Task: estimate the r2SCAN result for SrRuAsF (P4/nmm).
Answer: λ_dip (reflectance) 430 nm and reflectivity at the dip wavelength 28 %